First-principles data

Crystal & Symmetry & System & Theory & Result \\
\hline
orthorhombic PtGe & - & (100) in-plane biaxial strain of +0.75% & DFT-LDA & N(E) within ~0.2 eV of E$_{F}$ 0.273 states/eV per atom \\
LuHfGe$_{4}$ & No. 6 & - & r2SCAN+SOC & N(E) within ~0.2 eV of E$_{F}$ 0.262 states/eV per atom \\
Zr$_{6}$CdGa & No. 200 & - & DFT-LDA & N(E) within ~0.2 eV of E$_{F}$ 0.607 states/eV per atom \\
RuCo$_{2}$Ni$_{2}$ & No. 166 & (0001) in-plane biaxial strain of +1.6% & r2SCAN meta-GGA & N(E) within ~0.2 eV of E$_{F}$ 1.097 states/eV per atom; spin polarisation in the vicinity of the Fermi level -37.32 %; largest single-site spin moment (m$_{max}$) 1.971 μ_B; energy difference ΔE with respect to the unstrained lattice 8.875 meV atom⁻¹; avg. in-plane stress (+ = tension) 7.440 GPa \\
Si3C & R-3m & - & r2SCAN meta-GGA & N(E) within ~0.2 eV of E$_{F}$ 0.131 states/eV per atom \\
AgCuAl$_{2}$ & No. 186 & at the lattice parameters of IrCuAl$_{2}$ & DFT (PBEsol) & N(E) within ~0.2 eV of E$_{F}$ 0.221 states/eV per atom \\
Pt$_{2}$CuIn & No. 123 & - & MS1 & N(E) within ~0.2 eV of E$_{F}$ 0.255 states/eV per atom; avg. Fermi velocity v$_{F}$ 6.155 10⁵ m/s \\
GeTe2 & P-3m1 & on the lattice of PtTe2 & WC & N(E) within ~0.2 eV of E$_{F}$ 0.491 states/eV per atom; avg. Fermi velocity v$_{F}$ 11.79 10⁵ m/s \\
Ag$_{2}$ZnPbTe$_{4}$ & No. 121 & under an applied pressure of 4 GPa & TM & N(E) within ~0.2 eV of E$_{F}$ 0.270 states/eV per atom \\
β-Ta$_{2}$N & - & - & DFT (PBEsol) & N(E) within ~0.2 eV of E$_{F}$ 0.334 states/eV per atom \\
Ta$_{4}$Cr$_{3}$ & No. 139 & - & WC & N(E) within ~0.2 eV of E$_{F}$ 1.128 states/eV per atom \\
Rh2PdZn3 & P4/mmm & +1% biaxial strain in the (100) plane, other dimensions held & r2SCAN+D3(BJ)-ATM & N(E) within ~0.2 eV of E$_{F}$ 0.373 states/eV per atom; energy difference ΔE with respect to the unstrained lattice 3.274 meV atom⁻¹; avg. in-plane stress (+ = tension) 3.860 GPa \\
TiAg & Pm-3m & - & optB86b-vdW & N(E) within ~0.2 eV of E$_{F}$ 0.986 states/eV per atom; avg. Fermi velocity v$_{F}$ 2.868 10⁵ m/s; spin polarisation in the vicinity of the Fermi level -0.22 %; largest single-site spin moment (m$_{max}$) 0.696 μ_B \\
V$_{3}$AgCu & No. 107 & - & HSE06 hybrid DFT & N(E) within ~0.2 eV of E$_{F}$ 0.608 states/eV per atom \\
IrPtSn$_{4}$ & No. 123 & - & r2SCAN meta-GGA & N(E) within ~0.2 eV of E$_{F}$ 0.244 states/eV per atom; intraband plasma frequency ω$_{p}$ (isotropic average) 5.111 eV; ħω_p,ab 5.257 eV; (ρλ)_avg over directions 19.92 10⁻¹⁶ Ω m²; ab-plane ρ × λ 18.91 10⁻¹⁶ Ω m²; out-of-plane (c-axis) ρλ product 22.33 10⁻¹⁶ Ω m² \\
NbAu & No. 51 & - & r2SCAN+SOC & N(E) within ~0.2 eV of E$_{F}$ 0.699 states/eV per atom \\
MgPdAgIn & No. 216 & - & DFT (PBEsol) & N(E) within ~0.2 eV of E$_{F}$ 0.293 states/eV per atom; avg. Fermi velocity v$_{F}$ 11.96 10⁵ m/s; G$_{Hill}$ 32.18 GPa; Young's modulus (Voigt–Reuss–Hill average) 87.59 GPa; single-crystal elastic constant C11 119.9 GPa; single-crystal elastic constant C12 97.46 GPa \\
ScRhCu$_{2}$ & No. 123 & - & DFT (PBEsol) & N(E) within ~0.2 eV of E$_{F}$ 0.184 states/eV per atom; avg. Fermi velocity v$_{F}$ 5.060 10⁵ m/s; G$_{Hill}$ 66.24 GPa; Young's modulus (Voigt–Reuss–Hill average) 174.0 GPa; single-crystal elastic constant C11 220.4 GPa; single-crystal elastic constant C12 136.4 GPa \\
PdCu$_{4}$Sn & No. 216 & - & HSE06 hybrid DFT & N(E) within ~0.2 eV of E$_{F}$ 0.406 states/eV per atom \\
Ir$_{2}$NiSi$_{6}$ & No. 164 & - & rSCAN & N(E) within ~0.2 eV of E$_{F}$ 0.223 states/eV per atom \\
Ag$_{2}$HgPbS$_{2}$Se$_{2}$ & No. 42 & - & PBEsol+D3 & N(E) within ~0.2 eV of E$_{F}$ 0.210 states/eV per atom \\
A15 Mo$_{3}$Ir & - & - & SCAN & N(E) within ~0.2 eV of E$_{F}$ 0.975 states/eV per atom \\
rhombohedral LaCuO$_{3}$ & - & (10$\bar{1}$0) in-plane biaxial strain of -1% & AM05+U & N(E) within ~0.2 eV of E$_{F}$ 0.297 states/eV per atom \\
YInGa & No. 156 & at the lattice parameters of LaInGa & HSE06 hybrid DFT & N(E) within ~0.2 eV of E$_{F}$ 0.362 states/eV per atom; avg. Fermi velocity v$_{F}$ 6.851 10⁵ m/s \\